SevenNet-0 (machine-learned potential) run on MoCo3 (space group Pmmn), (100) surface, 8.0 Å film finished: surface energy per unit area = 2.4 J/m2
GGA-PBEsol run on Al5Co2Ni2Rh (space group P4/mmm, no. 123), (110)-oriented surface, 6.1-Å-thick slab finished: E_vac − E_F = 4.9 eV
r2SCAN+SOC run on CuMgRhSn (space group F-43m, no. 216) finished: N(E) within ~0.2 eV of E_F = 0.387 states/eV per atom, average Fermi velocity = 8.319 10⁵ m/s
TASK run on zirconium diselenide (space group R-3m, no. 166), isolated sheet, layer count 2 finished: reciprocal of the direction-averaged inverse hole effective mass = 0.228 m_0
GGA-PBEsol run on Co8Pt3 (space group C2/m, no. 12), (100)-oriented surface, 11.7-Å-thick slab finished: net spin moment = 1.4 Bohr magnetons per atom
HSE run on AlAu (space group P-31m, no. 162), cadmium on the aluminum site (CdAl), 1 in every 18 substituted (remark: doubtful: it includes the strain energy of another functional's geometry) finished: ΔE_sub = 0.9 eV
GGA-PBEsol run on BiGdO4 (space group C2/c, no. 15), tin on the bismuth site (SnBi), 1 in every 4 substituted finished: total magnetization of the cell = 27 Bohr magnetons, max. atomic spin moment m_s = 6.841 Bohr magnetons
HSE run on GeSc3Te2 (space group Fddd, no. 70), (010)-oriented surface, 8.5-Å-thick slab (remark: doubtful: it includes the strain energy of another functional's geometry) finished: surface energy per unit area = 0.6 J/m2
GGA-PBEsol run on SrAl (space group C2/m) finished: atomic volume = 36 Å^3/atom
HSE run on Cu4La3P4 (space group Immm, no. 71), neutral oxygen interstitial defect (O_i), 33-atom simulation cell finished: N(E) within ~0.4 eV of E_F = 0.240 states/eV per atom
GGA-PBEsol run on Ni2S4Sn (space group Fd-3m, no. 227) finished: formation enthalpy = -0.3 eV per atom
MVS run on Au3Y (space group Pmmn, no. 59), (001)-oriented surface, 15.3-Å-thick slab finished: N(E) within ~0.2 eV of E_F = 0.514 states/eV per atom
SCAN+rVV10 run on zinc titanium nitride (space group I-42d, no. 122), phosphorus on the nitrogen site (PN), 1 in every 16 substituted finished: calculated largest eigenvalue gap in the neighborhood of the Fermi level = 1.431 eV, calculated energy gap between occupied and unoccupied states = 1.431 eV
SevenNet-l3i5 (machine-learned potential) run on HfZr2Co3 (space group P-3m1) (remark: without LO-TO splitting) finished: highest phonon wavenumber at q = 0 (without LO–TO splitting) = 178 cm^-1
r²SCAN run on ScTaCr4 (space group F-43m), neutral Sc vacancy, 24-atom cell finished: mean outward relaxation of the nearest neighbours around the defect = -0.033 Å, maximum host-atom displacement = 0.039 Å
SCAN+rVV10 run on As2CsMg4P (space group P4/mmm, no. 123), neutral phosphorus self-interstitial (P_i), 32 atoms per supercell, pure elements as reference (remark: doubtful: it includes the strain energy of another functional's geometry) finished: defect formation enthalpy ΔH_f = 2.0 eV
LDA run on filled skutterudite CaFe4Sb12 finished: N(E) within ~0.4 eV of E_F = 0.685 states/eV per atom, spin polarization P close to the Fermi level = -59.01 %, max. atomic spin moment m_s = 0.667 Bohr magnetons
optB88-vdW run on Ca4MgTe4S (space group Immm) (remark: doubtful: the cell and its end members may not have kept one structure) finished: mixing energy relative to Ca4MgS5 and Ca4MgTe5 in the Immm structure = 33.94 meV atom⁻¹
r²SCAN run on BaLa4 (space group I4/mmm), neutral La vacancy (next to 4 Ba and 8 La), 25-atom cell, La-rich finished: defect formation enthalpy ΔH_f = 1.3 eV
PET-OMat-S (machine-learned potential) run on CrFe10Pd4V (space group Cmmm, no. 65) (remark: doubtful: it relaxed to a cell whose proportions differ from the given one's by over 8%) finished: compression modulus = 136 GPa
PBEsol+DMFT run on Ti6Pb2O (space group P-3m1) finished: largest lasting magnetic moment of any d shell in the paramagnetic regime = 0.305 Bohr magnetons, largest instantaneous d-shell magnetic moment = 1.673 Bohr magnetons
SevenNet-l3i5 (machine-learned potential) run on AgAu2I4 (space group C2, no. 5) finished: atomic volume = 42 Å^3/atom
GGA-PBEsol run on As3CoMn3Ru2 (space group Amm2, no. 38) finished: lowest optical-branch frequency at the BZ center (negative for an imaginary mode) = 91.68 cm^-1
r²SCAN run on rutile germanium dioxide, (100)-oriented surface, 6.6-Å-thick slab finished: VBM depth below vacuum = 8.9 eV
HSE12 run on cesium hexafluoroaurate (space group R-3m, no. 166), (11-20)-oriented surface, 8.1-Å-thick slab finished: calculated lowest direct bandgap = 5.394 eV
HSE run on B2CoO6Sn (space group R-3, no. 148), nitrogen on the oxygen site (NO), 1 in every 18 substituted finished: calculated energy gap between occupied and unoccupied states = 2.595 eV, total magnetization of the cell = 10 Bohr magnetons, max. atomic spin moment m_s = 2.813 Bohr magnetons
LDA run on TaSe4 (space group C2/c), neutral Se-on-Ta antisite, 30-atom cell finished: N(E) within ~0.4 eV of E_F = 0.280 states/eV per atom
LDA run on chalcopyrite zinc tin arsenide (space group I-42d, no. 122), selenium on the zinc site (SeZn), 1 in every 10 substituted (remark: doubtful: it includes the strain energy of another functional's geometry) finished: ΔE_sub = 2.2 eV
r²SCAN run on Al3Ga2InP6 (space group P-4m2, no. 115), neutral gallium self-interstitial (Ga_i), 24 atoms per supercell, pure elements as reference finished: defect formation enthalpy ΔH_f = 3.5 eV
GAM run on Ag2CuSe4Sn (space group I-4, no. 82), neutral silver self-interstitial (Ag_i), 32 atoms per supercell, pure elements as reference (remark: doubtful: it includes the strain energy of another functional's geometry) finished: defect formation enthalpy ΔH_f = 0.8 eV
LDA run on Ag2CuTaTe4 (space group P-42m, no. 111) finished: atomic volume = 28 Å^3/atom
r2SCAN+D4 run on UB2O6 (space group C2/c), sheet, 1 layer finished: cleavage energy = 0.4 J/m2